Relaxed structures from a DFT study of a C vacancy near the interface of SiO2 on the polar faces of 4H-SiC (model 3)

They can include metastable forms and reference structures, such as a clean host or a free molecule. Learned potentials proposed many of the starting structures, and made any amorphous part.

A periodic cell (C90H8O62Si119), relaxed in HSE06:
279
Lattice="11.0972 0 0 -0.4268 11.089 0 -0.2774 0.1456 26.3739" pbc="T T T"
C 4.117 4.494 0.61
C 3.278 7.484 0.607
C 8.035 0.791 0.682
C 5.031 1.528 0.712
C 10.133 3.015 0.74
C 7.135 3.766 0.685
C 5.508 9.648 0.692
C 0.038 0.057 0.755
C 1.958 2.184 0.757
C 1.157 5.222 0.756
C 9.3 5.971 0.79
C 6.315 6.712 0.77
C 0.339 8.174 0.801
C 8.515 8.975 0.814
C 2.411 10.415 0.837
Si 3.715 2.752 1.247
Si 9.775 1.267 1.286
Si 6.74 2.029 1.32
Si 8.852 4.246 1.326
Si 5.848 4.983 1.308
Si 2.868 5.74 1.278
Si 5.016 7.943 1.313
Si 4.188 10.887 1.292
Si 0.73 3.499 1.35
Si -0.101 6.458 1.374
Si 8.034 7.204 1.356
Si 2.033 8.662 1.383
Si 10.232 9.447 1.412
Si 7.181 10.182 1.37
Si 1.626 0.546 1.629
C 9.739 1.278 3.209
C 6.736 2.023 3.207
C 3.729 2.762 3.172
C 0.756 3.5 3.24
C 8.864 4.238 3.22
C 5.866 4.981 3.197
C 2.893 5.731 3.186
C 8.027 7.216 3.237
C 5.019 7.943 3.206
C 7.177 10.163 3.242
C 4.175 10.89 3.204
C -0.089 6.46 3.257
C 2.048 8.669 3.268
C 10.185 9.428 3.289
C 1.621 0.546 3.418
Si 6.31 0.298 3.85
Si 8.449 2.511 3.842
Si 5.445 3.256 3.822
Si 2.467 4.003 3.835
Si 7.587 5.475 3.839
Si 4.593 6.217 3.835
Si 3.352 1.049 3.891
Si 0.321 1.797 3.918
Si 10.576 4.738 3.868
Si 1.62 6.946 3.875
Si 9.739 7.697 3.885
Si 6.736 8.433 3.85
Si 3.752 9.172 3.865
Si 8.89 10.655 3.878
Si 0.776 9.89 3.95
C 6.314 0.293 5.742
C 8.451 2.512 5.74
C 5.455 3.256 5.72
C 2.477 4.002 5.736
C 7.598 5.475 5.731
C 4.604 6.219 5.728
C 6.743 8.43 5.74
C 3.341 1.046 5.774
C 0.337 1.794 5.799
C 10.591 4.741 5.761
C 1.628 6.954 5.765
C 9.742 7.695 5.776
C 3.754 9.177 5.757
C 0.774 9.907 5.821
C 8.886 10.65 5.769
Si 5.886 4.984 6.341
Si 1.627 0.557 6.416
Si 9.729 1.288 6.393
Si 6.736 2.021 6.351
Si 3.754 2.772 6.369
Si 0.778 3.52 6.401
Si 8.883 4.243 6.359
Si 2.905 5.723 6.373
Si -0.072 6.463 6.399
Si 8.03 7.2 6.365
Si 5.035 7.941 6.362
Si 2.054 8.675 6.407
Si 10.161 9.417 6.418
Si 7.174 10.151 6.37
Si 4.184 10.897 6.387
C 6.733 2.017 8.233
C 3.747 2.77 8.247
C 8.899 4.246 8.239
C 5.893 4.985 8.22
C 8.043 7.202 8.246
C 5.04 7.943 8.242
C 1.624 0.557 8.313
C 9.737 1.285 8.268
C 0.79 3.523 8.297
C 2.913 5.728 8.26
C -0.056 6.469 8.296
C 2.049 8.68 8.29
C 10.167 9.42 8.308
C 7.179 10.145 8.254
C 4.174 10.898 8.27
Si 7.184 3.748 8.824
Si 6.334 6.715 8.846
Si -0.09 0.059 8.94
Si 8.025 0.787 8.863
Si 5.013 1.543 8.882
Si 2.061 2.286 8.94
Si 10.176 3.008 8.89
Si 4.184 4.485 8.862
Si 1.23 5.245 8.95
Si 9.329 5.975 8.882
Si 3.334 7.453 8.889
Si 8.463 8.917 8.916
Si 5.464 9.671 8.874
Si 2.471 10.398 8.931
Si 0.352 8.193 8.953
C 8.015 0.779 10.733
C 7.2 3.74 10.682
C 4.204 4.476 10.731
C 6.343 6.719 10.717
C -0.103 0.064 10.849
C 4.989 1.549 10.773
C 10.188 3 10.771
C 9.355 5.974 10.764
C 3.343 7.474 10.765
C 8.471 8.906 10.825
C 5.462 9.684 10.754
C 2.459 10.391 10.834
C 2.061 2.29 10.857
C 1.269 5.256 10.891
C 0.355 8.199 10.873
Si 6.724 2.021 11.287
Si 8.906 4.241 11.307
Si 5.922 4.972 11.254
Si 5.054 7.955 11.332
Si 9.678 1.297 11.429
Si 8.049 7.154 11.412
Si 7.17 10.148 11.376
Si 4.169 10.905 11.405
Si 1.616 0.553 11.457
Si 3.76 2.814 11.499
Si 0.778 3.525 11.465
Si 3.057 5.762 11.465
Si -0.05 6.468 11.485
Si 2.07 8.659 11.506
Si 10.164 9.431 11.512
C 6.679 1.996 13.1
C 8.882 4.242 13.127
C 5.873 4.981 13.064
C 5.03 7.908 13.194
C 7.13 10.107 13.246
C 1.596 0.56 13.342
C 9.584 1.292 13.347
C 8.027 7.099 13.325
C 4.154 10.905 13.297
C 0.676 3.505 13.352
C -0.094 6.449 13.392
C 3.736 2.898 13.525
C 2.093 8.581 13.464
C 10.153 9.442 13.465
Si 4.555 6.137 13.579
Si 6.305 0.324 13.777
Si 6.737 8.339 13.791
Si 0.209 1.761 13.863
Si 8.249 2.652 13.852
Si 5.621 3.33 13.889
Si 10.465 4.737 13.911
Si 7.522 5.273 13.851
Si 3.84 9.142 13.946
Si 3.318 1.073 13.962
Si 9.698 7.674 14.002
Si 8.768 10.645 13.985
Si 0.811 9.927 14.071
Si 1.571 6.804 14.216
Si 2.225 4.014 14.292
C 7.136 3.756 15.088
O 4.495 5.892 15.236
O 6.449 0.519 15.394
O 6.705 8.193 15.407
O -0.012 1.767 15.468
O 10.205 4.833 15.549
H 9.658 7.645 15.483
O 3.34 0.869 15.586
O 4.231 9.111 15.564
O 8.449 10.617 15.616
O 1.004 10.181 15.708
O 1.541 7.24 15.813
O 1.915 3.489 15.853
H 7.141 3.747 16.171
Si 5.55 8.665 16.43
Si 7.105 11.025 16.444
Si 2.336 0.119 16.612
Si 0.834 2.51 16.614
Si 4.591 5.951 16.862
Si 10.446 4.824 17.148
O 6.297 9.851 17.245
Si 1.768 6.692 17.321
O 5.204 7.38 17.338
O 1.527 1.298 17.405
O 3.112 5.84 17.44
O 7.922 1.1 17.469
O -0.222 3.309 17.545
O 5.389 4.732 17.559
O 0.587 5.693 17.642
O 2.698 10.495 17.813
O 9.268 5.522 18.019
O 1.791 7.762 18.524
Si 7.573 1.647 18.923
O 6.974 3.145 18.857
Si 5.659 4.075 19.02
Si 9.58 6.282 19.446
Si 2.552 10.523 19.425
O 4.428 3.159 19.544
O 10.467 7.655 19.454
O 6.506 0.676 19.672
O 8.949 1.637 19.775
Si 0.864 8.213 19.781
O 1.131 9.821 19.843
O 3.802 9.614 19.923
O 3.036 0.938 20.045
O 8.137 6.72 19.997
O 5.937 5.247 20.095
O 10.354 5.17 20.351
O 5.823 7.854 20.534
Si 3.823 2.196 20.709
Si 6.713 6.519 20.714
Si 4.738 8.939 21.051
Si 6.249 0.609 21.28
O 1.283 7.656 21.252
Si 9.022 1.682 21.381
O 5.003 1.569 21.627
O 2.917 3.091 21.7
O 5.549 10.172 21.741
O 9.415 3.165 21.831
Si 10.332 4.484 21.812
O 10.089 0.644 21.997
O 7.571 1.237 21.97
O 2.767 5.73 22.097
O 3.762 8.164 22.067
O 7.034 6.219 22.282
Si 2.43 7.298 22.337
O 0.685 4.155 22.416
Si 2.286 4.271 22.601
O 9.604 5.53 22.778
O 8.76 9.633 23.273
Si 8.187 5.953 23.376
Si 9.495 11.063 23.451
O 2.006 7.596 23.906
O -0.131 11.065 24.119
O 2.705 4.191 24.182
O 8.578 7.261 24.212
Si 8.047 8.736 24.414
O 9.009 0.813 24.475
O 7.728 4.913 24.496
O 6.442 8.655 24.525
O 5.259 4.105 24.628
O 7.146 2.432 24.676
O 3.955 9.109 24.714
O 5.932 11.123 24.697
O 4.073 6.397 24.772
Si 3.903 4.814 25.109
Si 3.173 7.726 25.078
Si 7.582 0.995 25.206
Si 6.742 3.872 25.208
Si 5.374 9.688 25.213
Si 0.821 0.407 25.575
O 1.365 1.976 25.73
O 8.565 9.367 25.8
O 1.741 10.564 25.805
H 4.761 1.656 25.989
H 9.893 3.183 26.016
H 0.827 5.358 26.032
H 6.057 6.863 26.049
H 9.05 6.134 26.074
H 0.062 8.333 26.078

A periodic cell (C90H8O62Si119, charge -1, net moment 1 μB), relaxed in HSE06:
279
Lattice="11.0972 0 0 -0.4268 11.089 0 -0.2774 0.1456 26.3739" pbc="T T T"
C 4.118 4.494 0.609
C 3.281 7.483 0.602
C 8.035 0.791 0.679
C 5.031 1.527 0.708
C 10.133 3.015 0.736
C 7.134 3.764 0.685
C 5.511 9.647 0.688
C 0.039 0.056 0.751
C 1.958 2.184 0.753
C 1.157 5.222 0.752
C 9.3 5.97 0.789
C 6.316 6.711 0.766
C 0.339 8.174 0.797
C 8.517 8.977 0.814
C 2.413 10.414 0.833
Si 3.715 2.751 1.247
Si 9.775 1.267 1.286
Si 6.74 2.028 1.321
Si 0.73 3.499 1.349
Si 8.852 4.245 1.326
Si 5.848 4.983 1.31
Si 2.868 5.739 1.278
Si 5.017 7.942 1.313
Si 4.189 10.886 1.291
Si -0.101 6.457 1.375
Si 8.034 7.205 1.355
Si 2.034 8.661 1.381
Si 10.233 9.446 1.413
Si 7.182 10.183 1.372
Si 1.627 0.545 1.626
C 9.738 1.278 3.205
C 6.736 2.022 3.203
C 3.729 2.762 3.167
C 0.754 3.5 3.235
C 8.863 4.238 3.216
C 5.866 4.981 3.195
C 2.892 5.732 3.181
C 8.027 7.216 3.233
C 5.019 7.943 3.202
C 7.176 10.164 3.24
C 4.176 10.889 3.198
C -0.09 6.46 3.253
C 2.048 8.669 3.262
C 10.184 9.428 3.285
C 1.62 0.546 3.413
Si 8.448 2.511 3.844
Si 5.444 3.256 3.823
Si 2.466 4.003 3.835
Si 7.587 5.476 3.84
Si 4.593 6.217 3.835
Si 6.31 0.298 3.851
Si 3.351 1.048 3.889
Si 0.32 1.797 3.916
Si 10.574 4.738 3.869
Si 1.619 6.946 3.875
Si 9.737 7.697 3.887
Si 6.735 8.433 3.852
Si 3.752 9.171 3.865
Si 0.775 9.889 3.949
Si 8.889 10.655 3.88
C 6.313 0.295 5.739
C 8.45 2.514 5.737
C 5.454 3.256 5.715
C 2.475 4.002 5.73
C 7.596 5.476 5.728
C 4.602 6.218 5.722
C 6.741 8.43 5.737
C 3.34 1.044 5.766
C 0.334 1.793 5.792
C 10.588 4.742 5.758
C 1.626 6.954 5.759
C 9.738 7.696 5.772
C 3.753 9.176 5.751
C 0.772 9.907 5.814
C 8.884 10.652 5.766
Si 5.885 4.985 6.344
Si 1.624 0.557 6.414
Si 9.728 1.289 6.394
Si 6.735 2.024 6.354
Si 3.752 2.771 6.367
Si 0.775 3.52 6.4
Si 8.881 4.245 6.365
Si 2.902 5.723 6.375
Si -0.075 6.465 6.401
Si 8.026 7.2 6.371
Si 5.033 7.939 6.365
Si 2.052 8.675 6.408
Si 10.158 9.417 6.42
Si 7.172 10.151 6.373
Si 4.183 10.896 6.386
C 6.734 2.021 8.23
C 3.745 2.767 8.235
C 8.896 4.25 8.24
C 5.89 4.986 8.215
C 8.038 7.202 8.247
C 5.036 7.94 8.238
C 1.62 0.559 8.302
C 9.734 1.287 8.264
C 0.786 3.522 8.286
C 2.909 5.728 8.252
C -0.06 6.473 8.288
C 2.046 8.683 8.281
C 10.163 9.421 8.303
C 7.175 10.145 8.251
C 4.174 10.896 8.26
Si 7.178 3.756 8.837
Si -0.093 0.06 8.94
Si 8.023 0.787 8.865
Si 5.014 1.541 8.877
Si 2.058 2.287 8.935
Si 10.172 3.011 8.895
Si 4.181 4.481 8.861
Si 1.223 5.244 8.946
Si 9.329 5.979 8.892
Si 6.327 6.712 8.858
Si 3.328 7.454 8.893
Si 8.459 8.917 8.921
Si 5.46 9.666 8.878
Si 2.47 10.402 8.925
Si 0.35 8.196 8.954
C 8.014 0.776 10.729
C 7.192 3.754 10.694
C 4.195 4.46 10.712
C 6.333 6.715 10.726
C -0.107 0.066 10.841
C 4.997 1.543 10.757
C 2.059 2.29 10.842
C 10.183 3.003 10.772
C 9.359 5.983 10.77
C 3.328 7.476 10.758
C 8.466 8.905 10.823
C 5.457 9.671 10.75
C 2.46 10.407 10.817
C 1.257 5.253 10.862
C 0.355 8.208 10.867
Si 6.728 2.026 11.282
Si 8.904 4.251 11.322
Si 5.889 4.976 11.291
Si 9.675 1.299 11.431
Si 8.041 7.152 11.423
Si 5.033 7.939 11.355
Si 7.162 10.142 11.378
Si 4.174 10.902 11.395
Si 1.612 0.561 11.452
Si 3.765 2.796 11.491
Si 0.78 3.53 11.462
Si 3.041 5.742 11.464
Si -0.03 6.474 11.494
Si 2.068 8.685 11.502
Si 10.159 9.432 11.51
C 6.696 2.002 13.088
C 8.89 4.271 13.142
C 5.776 5.001 13.096
C 4.984 7.882 13.207
C 7.119 10.096 13.245
C 1.586 0.585 13.332
C 9.584 1.295 13.344
C 0.7 3.512 13.347
C 8.029 7.098 13.334
C 4.173 10.901 13.279
C -0.001 6.472 13.403
C 2.076 8.714 13.439
C 3.767 2.799 13.488
C 10.145 9.45 13.457
Si 4.288 6.126 13.654
Si 6.312 0.333 13.762
Si 7.467 5.278 13.848
Si 6.704 8.313 13.794
Si 3.331 1.033 13.941
Si 0.21 1.782 13.856
Si 8.257 2.668 13.851
Si 5.614 3.323 13.874
Si 10.511 4.767 13.908
Si 3.843 9.162 13.932
Si 9.732 7.667 13.998
Si 0.794 9.97 14.049
Si 8.759 10.643 13.977
Si 1.762 6.951 14.2
Si 2.335 3.925 14.254
C 7.125 3.744 15.082
O 4.619 5.882 15.31
O 6.444 0.532 15.382
O 6.695 8.202 15.416
O -0.02 1.785 15.464
O 10.229 4.837 15.547
H 9.68 7.648 15.478
O 3.345 0.826 15.571
O 4.223 9.128 15.562
O 8.444 10.629 15.613
O 0.965 10.195 15.699
O 1.973 3.429 15.833
O 1.581 7.322 15.828
H 7.123 3.751 16.165
Si 5.536 8.679 16.431
Si 7.095 11.036 16.429
Si 2.326 0.103 16.597
Si 0.863 2.506 16.596
Si 4.615 5.977 16.909
Si 10.486 4.836 17.136
O 6.287 9.873 17.242
Si 1.795 6.731 17.308
O 1.526 1.281 17.4
O 5.196 7.426 17.388
O 7.906 1.114 17.463
O -0.157 3.333 17.547
O 3.125 5.858 17.47
O 5.417 4.776 17.644
O 0.596 5.746 17.625
O 2.681 10.479 17.811
O 9.293 5.502 18.025
O 1.806 7.774 18.547
Si 7.569 1.639 18.923
O 6.98 3.141 18.909
Si 5.671 4.079 19.073
Si 9.592 6.273 19.441
Si 2.544 10.518 19.419
O 10.468 7.654 19.466
O 4.433 3.158 19.576
O 6.505 0.664 19.675
O 8.951 1.61 19.772
Si 0.866 8.213 19.787
O 3.799 9.616 19.929
O 1.126 9.823 19.865
O 3.035 0.932 20.047
O 8.143 6.701 19.994
O 5.95 5.22 20.186
O 10.366 5.175 20.368
O 5.83 7.85 20.528
Si 3.823 2.182 20.722
Si 6.727 6.522 20.73
Si 4.739 8.93 21.043
Si 6.25 0.595 21.281
O 1.277 7.656 21.265
Si 9.021 1.673 21.374
O 5.001 1.547 21.64
O 2.916 3.071 21.721
O 5.553 10.157 21.744
O 9.409 3.158 21.822
Si 10.333 4.474 21.817
O 10.094 0.644 21.997
O 7.573 1.224 21.971
O 2.757 5.718 22.1
O 3.768 8.145 22.06
O 7.061 6.274 22.305
Si 2.431 7.29 22.334
O 0.681 4.133 22.426
Si 2.282 4.258 22.608
O 9.61 5.509 22.801
O 8.765 9.631 23.271
Si 8.203 5.964 23.395
Si 9.498 11.063 23.449
O 2.013 7.592 23.906
O -0.128 11.063 24.117
O 2.701 4.188 24.19
O 8.613 7.265 24.236
Si 8.059 8.736 24.418
O 9.013 0.813 24.472
O 7.713 4.928 24.504
O 6.454 8.648 24.526
O 5.255 4.092 24.628
O 7.156 2.436 24.673
O 3.966 9.101 24.707
O 5.941 11.12 24.692
O 4.078 6.391 24.769
Si 3.903 4.809 25.112
Si 3.179 7.721 25.076
Si 7.586 0.996 25.204
Si 6.74 3.871 25.21
Si 5.383 9.683 25.21
Si 0.822 0.406 25.574
O 1.366 1.975 25.725
O 8.564 9.382 25.8
O 1.744 10.564 25.799
H 4.762 1.657 25.985
H 9.892 3.182 26.013
H 0.827 5.36 26.029
H 6.058 6.86 26.046
H 9.051 6.134 26.073
H 0.062 8.332 26.075

A periodic cell (C90H8O62Si119, charge -2), relaxed in HSE06:
279
Lattice="11.0972 0 0 -0.4268 11.089 0 -0.2774 0.1456 26.3739" pbc="T T T"
C 4.119 4.495 0.61
C 3.284 7.483 0.598
C 0.041 0.056 0.748
C 8.037 0.792 0.676
C 5.033 1.527 0.706
C 10.135 3.015 0.733
C 7.134 3.764 0.683
C 1.159 5.222 0.75
C 5.514 9.647 0.684
C 1.96 2.184 0.75
C 9.302 5.97 0.787
C 6.318 6.711 0.763
C 0.341 8.174 0.793
C 8.52 8.979 0.812
C 2.415 10.414 0.828
Si 3.717 2.751 1.248
Si 9.777 1.268 1.286
Si 6.741 2.028 1.322
Si 0.732 3.499 1.348
Si 8.853 4.245 1.327
Si 5.85 4.984 1.312
Si 2.87 5.74 1.279
Si 5.02 7.942 1.312
Si 4.191 10.886 1.29
Si -0.099 6.457 1.375
Si 8.036 7.205 1.354
Si 2.036 8.661 1.379
Si 10.236 9.447 1.414
Si 7.184 10.183 1.372
Si 1.63 0.545 1.624
C 9.74 1.278 3.2
C 6.738 2.022 3.2
C 3.731 2.761 3.164
C 0.756 3.5 3.231
C 8.865 4.238 3.213
C 5.868 4.981 3.192
C 2.894 5.732 3.178
C -0.088 6.46 3.25
C 8.028 7.216 3.229
C 5.021 7.942 3.198
C 7.178 10.163 3.237
C 4.178 10.888 3.194
C 2.05 8.669 3.257
C 10.187 9.427 3.282
C 1.623 0.545 3.408
Si 8.451 2.511 3.845
Si 5.447 3.256 3.826
Si 2.468 4.002 3.836
Si 7.588 5.475 3.843
Si 4.595 6.216 3.837
Si 6.312 0.298 3.853
Si 3.354 1.047 3.889
Si 0.322 1.796 3.915
Si 10.576 4.738 3.87
Si 1.62 6.946 3.876
Si 9.738 7.697 3.888
Si 6.737 8.432 3.854
Si 3.754 9.17 3.866
Si 0.777 9.889 3.949
Si 8.891 10.655 3.88
C 6.316 0.294 5.734
C 8.454 2.514 5.733
C 5.457 3.255 5.712
C 2.478 4.001 5.725
C 7.597 5.475 5.727
C 4.604 6.216 5.719
C 6.742 8.428 5.734
C 3.755 9.173 5.747
C 3.343 1.042 5.761
C 0.336 1.791 5.785
C 10.589 4.741 5.753
C 1.627 6.953 5.755
C 9.737 7.696 5.768
C 0.774 9.905 5.81
C 8.886 10.651 5.762
Si 1.626 0.555 6.414
Si 9.731 1.289 6.396
Si 6.74 2.023 6.357
Si 3.755 2.77 6.37
Si 0.776 3.518 6.4
Si 8.883 4.245 6.37
Si 5.886 4.984 6.351
Si 2.905 5.722 6.379
Si -0.075 6.466 6.402
Si 8.026 7.199 6.377
Si 5.034 7.936 6.371
Si 2.054 8.673 6.41
Si 10.16 9.416 6.422
Si 7.173 10.149 6.376
Si 4.186 10.893 6.387
C 6.742 2.02 8.226
C 3.75 2.764 8.23
C 8.898 4.249 8.24
C 5.889 4.983 8.215
C 2.909 5.726 8.247
C 8.036 7.199 8.248
C 5.036 7.934 8.237
C 7.178 10.141 8.247
C 1.622 0.557 8.294
C 9.738 1.287 8.259
C 0.787 3.519 8.276
C -0.063 6.475 8.279
C 2.048 8.682 8.277
C 10.163 9.42 8.299
C 4.18 10.891 8.253
Si 7.179 3.756 8.848
Si -0.09 0.059 8.94
Si 8.029 0.782 8.868
Si 5.022 1.536 8.875
Si 2.062 2.287 8.933
Si 10.176 3.011 8.899
Si 4.18 4.48 8.873
Si 1.218 5.245 8.939
Si 9.328 5.98 8.899
Si 6.324 6.706 8.874
Si 3.328 7.451 8.905
Si 8.46 8.913 8.926
Si 5.463 9.656 8.884
Si 2.475 10.403 8.923
Si 0.352 8.197 8.955
C 8.028 0.767 10.725
C 5.015 1.531 10.743
C 7.192 3.755 10.698
C 4.18 4.458 10.718
C 6.326 6.705 10.735
C 5.461 9.653 10.746
C -0.1 0.065 10.836
C 2.066 2.29 10.829
C 10.189 3.004 10.773
C 1.237 5.256 10.829
C 9.356 5.985 10.772
C 3.318 7.471 10.762
C 8.467 8.898 10.821
C 2.468 10.414 10.804
C 0.356 8.215 10.861
Si 6.744 2.02 11.28
Si 8.906 4.252 11.333
Si 5.868 4.972 11.33
Si 1.619 0.566 11.445
Si 9.687 1.3 11.435
Si 8.031 7.145 11.434
Si 5.02 7.917 11.395
Si 7.163 10.131 11.383
Si 4.19 10.889 11.389
Si 3.783 2.776 11.484
Si 0.794 3.542 11.457
Si 2.997 5.736 11.485
Si -0.029 6.48 11.493
Si 2.07 8.699 11.501
Si 10.158 9.433 11.51
C 6.74 1.977 13.078
C 5.743 4.965 13.12
C 8.916 4.278 13.152
C 4.952 7.843 13.221
C 7.13 10.08 13.247
C 1.596 0.605 13.32
C 9.623 1.306 13.349
C 0.778 3.559 13.339
C 8.018 7.088 13.336
C 4.201 10.873 13.263
C 3.82 2.697 13.44
C 0.02 6.501 13.402
C 2.066 8.8 13.426
C 10.144 9.457 13.453
Si 6.331 0.318 13.748
Si 0.256 1.829 13.846
Si 8.287 2.666 13.85
Si 7.436 5.259 13.846
Si 3.92 5.959 13.787
Si 6.664 8.278 13.795
Si 3.363 0.987 13.913
Si 5.641 3.287 13.851
Si 10.558 4.787 13.9
Si 3.866 9.145 13.92
Si 9.726 7.669 13.992
Si 0.784 10.011 14.04
Si 8.767 10.648 13.972
Si 2.534 3.917 14.179
Si 1.798 7.084 14.165
C 7.14 3.711 15.079
O 6.443 0.527 15.372
O 4.646 5.938 15.373
O 6.7 8.211 15.426
O 3.378 0.793 15.549
O 0.041 1.854 15.458
O 10.265 4.853 15.542
H 9.676 7.658 15.473
O 4.224 9.137 15.567
O 8.454 10.651 15.614
O 0.94 10.237 15.697
O 2.086 3.473 15.784
O 1.578 7.396 15.82
H 7.131 3.725 16.163
Si 5.536 8.685 16.433
Si 7.095 11.042 16.417
Si 2.338 0.119 16.58
Si 0.971 2.576 16.555
Si 4.607 6.02 16.95
Si 10.526 4.867 17.123
O 6.293 9.885 17.243
Si 1.794 6.806 17.292
O 1.599 1.339 17.377
O 5.2 7.467 17.442
O 7.89 1.128 17.457
O -0.03 3.397 17.54
O 3.108 5.92 17.509
O 0.57 5.853 17.622
O 5.399 4.815 17.703
O 2.657 10.481 17.817
O 9.308 5.471 18.035
O 1.795 7.838 18.548
Si 7.555 1.643 18.916
O 6.967 3.145 18.933
Si 5.662 4.09 19.104
Si 9.598 6.267 19.435
Si 2.526 10.523 19.42
O 10.456 7.661 19.487
O 4.425 3.165 19.605
O 6.495 0.666 19.677
O 8.939 1.608 19.768
Si 0.852 8.234 19.793
O 3.784 9.624 19.938
O 1.108 9.845 19.897
O 8.14 6.684 19.984
O 3.028 0.935 20.058
O 5.951 5.207 20.244
O 10.372 5.184 20.385
O 5.831 7.852 20.523
Si 3.816 2.178 20.736
Si 6.73 6.527 20.734
Si 4.735 8.928 21.034
Si 6.243 0.591 21.28
O 1.274 7.662 21.267
Si 9.012 1.672 21.367
O 4.995 1.538 21.653
O 2.911 3.06 21.746
O 5.551 10.152 21.742
O 9.4 3.157 21.818
Si 10.328 4.471 21.823
O 10.091 0.648 21.992
O 7.569 1.217 21.972
O 2.743 5.713 22.102
O 3.772 8.133 22.055
O 7.076 6.315 22.314
Si 2.429 7.289 22.33
O 0.673 4.122 22.439
Si 2.274 4.254 22.618
O 9.608 5.495 22.822
O 8.771 9.632 23.269
Si 8.206 5.975 23.403
Si 9.5 11.067 23.443
O 2.018 7.592 23.905
O -0.126 11.069 24.112
O 2.692 4.194 24.2
O 8.631 7.271 24.247
Si 8.067 8.74 24.419
O 9.015 0.815 24.468
O 7.689 4.948 24.508
O 6.462 8.651 24.523
O 5.246 4.076 24.63
O 7.168 2.443 24.67
O 3.975 9.098 24.702
O 5.943 11.123 24.689
O 4.085 6.388 24.767
Si 3.901 4.808 25.116
Si 3.186 7.719 25.074
Si 7.589 0.999 25.203
Si 6.735 3.872 25.212
Si 5.389 9.684 25.209
Si 0.824 0.407 25.572
O 1.369 1.975 25.722
O 8.566 9.392 25.799
O 1.746 10.564 25.793
H 4.763 1.658 25.982
H 9.894 3.182 26.01
H 0.83 5.36 26.026
H 6.06 6.858 26.043
H 9.054 6.134 26.072
H 0.063 8.331 26.071
